Computed values

Q: What does GGA-PBEsol give for As4BeMgSi2 (#82)?
A: The Debye temperature from elastic constants is 378.9 K.

Task: estimate the GGA-PBEsol result for ordered SnSe0.75Te0.25 (#166) (+0.75% biaxial strain in the (0001) plane).
Answer: unit-cell edge length a 4.301 Å, unit cell dimension c 41.28 Å, crystal density 6.323 g cm⁻³, average nearest-neighbor distance 3.004 Å, shortest Se–X distance (X in the first shell) 2.985 Å and maximum first-shell Se–neighbour separation r_max 2.990 Å